crystal  case  functional  nearest-neighbour Ga–Se distance, charge state 0 [Å]  displacement of Ga from the lattice site in charge state 0 [Å]
rhombohedral bismuth selenide  Ga_Bi center  DD-RSH-CAM  2.46  0.54